With r2SCAN+rVV10, we obtain for RaSr(O₂)₂ in C2/m a formation energy of -2.04 eV/atom.

Calculations on NbMoSi4 in P2 with r2SCAN yield a formation energy of -0.47 eV/atom.

With r2SCAN+rVV10, we obtain for cubic dicalcium stannide in Fm-3m a formation energy of -0.76 eV/atom.

With r2SCAN+D4, we obtain for Nd3GaC3 in Pmma a formation energy of -0.43 eV/atom.

With r2SCAN, we obtain for BaZn₂O₃ in Cmcm a formation energy of -2.01 eV/atom.

Calculations on Nb2Mo2AlC3 in P63/mmc with LDA yield a formation energy of -0.44 eV/atom.

Calculations on Pb15TiO17 in Pmm2 with r2SCAN+rVV10 yield a formation energy of -1.47 eV/atom.

Calculations on Sc₂PbP in R-3m with r2SCAN+rVV10 yield a formation energy of -1.14 eV/atom.

Calculations on Y₇Mn₈SbTe₈O₄₈ in P-1 with r2SCAN+U yield a formation energy of -2.17 eV/atom.

Calculations on MgZnS2 in I-42d with r2SCAN yield a formation energy of -1.31 eV/atom.

Calculations on Ca₂Pd₂Ag in Immm with r2SCAN yield a formation energy of -0.61 eV/atom.

Calculations on Ca2ZrO4 in Pbca with r2SCAN yield a formation energy of -3.45 eV/atom.

Calculations on Cu₂CdSiSe₃S in Cm with HSE06+D3 yield a formation energy of -0.52 eV/atom.

Calculations on Cu3SbTe4 in I-42m with HSE06+D3 yield a formation energy of -0.06 eV/atom.

With r2SCAN+rVV10, we obtain for Bi₂Sn₄Se₇ in C2/m a formation energy of -0.41 eV/atom.

With r2SCANh, we obtain for V₃AsN in Cmcm a formation energy of -0.95 eV/atom.

Calculations on Sc2Ir5BeB2 in P4/mbm with r2SCAN yield a formation energy of -0.89 eV/atom.

With r2SCAN, we obtain for Au₂CdIn₂ in P6₃/mmc a formation energy of -0.25 eV/atom.

With r2SCAN+rVV10, we obtain for AgAsO₃ in R-3 a formation energy of -1.04 eV/atom.

Calculations on GeSb₂O₆ in Pnma (no spin) with r2SCAN yield a formation energy of -1.38 eV/atom.

With r2SCAN, we obtain for BaMo3Se3 in P63/m a formation energy of -0.98 eV/atom.

Calculations on Sr₈CaAg₆ in R-3 with r2SCAN yield a formation energy of -0.24 eV/atom.

Calculations on Ta₅Ge₃B in P6₃/mcm with r2SCAN+rVV10 yield a formation energy of -0.53 eV/atom.

With HSE06+D3, we obtain for wurtzite HgTe in P63mc a formation energy of -0.19 eV/atom. When HgTe (F-43m) is measured, the formation enthalpy is -33.9 kJ/mol (298 K).